Ag<sub>6</sub>AlF<sub>12</sub> (R-3) / r²SCAN / logarithmic derivative of the magnetic moment with respect to volume: 0.05 / bulk modulus under hydrostatic loading: 64.6 GPa